Computed values

ωB97X-D3(BJ) gives the gas-phase ligand exchange RhCl(CO)2 + Ga(CH3)3 → Rh(CH3)(CO)2 + Ga(CH3)2Cl a distance between the Rh and Cl atoms of the reacting bond in the first reactant of 2.24 Å, a BO_Mayer(Rh–Cl) of the reacting bond in reactant 1 of 0.84, a Hirshfeld charge of Rh in the first reactant of 0.27 e, a r(Ga-C) for the reacting bond of reactant 2 of 1.97 Å, a Mayer bond order of the reacting Ga-C bond in the second reactant of 1.03 and a net atomic charge of Ga in the second reactant from Hirshfeld analysis of 0.52 e.

ωB97X-D3(BJ) gives the gas-phase reaction of RhCl3 with HN(CH3)2 to form Rh(N(CH3)2)Cl2 by proton transfer and HCl elimination (remark: a ground state's spin is unsure) a distance between the Rh and Cl atoms of the reacting bond in the first reactant of 2.16 Å, a BO_Mayer(Rh–Cl) of the reacting bond in reactant 1 of 1.09 and a Hirshfeld charge of Rh in the first reactant of 0.47 e.

ωB97X-D3(BJ) gives the initial complex formed between Rh(NH2)Cl2 and NH3 in the gas phase before protolytic cleavage to Rh(NH2)2Cl and HCl (spin multiplicity 3) a r_Rh–Cl (bond cleaved in the reaction) of 2.27 Å, a Mayer bond order of the Rh–Cl bond broken in the reaction of 0.89, a r_H–N (bond cleaved in the reaction) of 1.02 Å, a Mayer bond order of the H–N bond broken in the reaction of 0.96, a Rh-N internuclear distance for the bond formed in going from reactants to products of 2.13 Å and a MBO of the Rh–N bond that forms in the reaction of 0.46.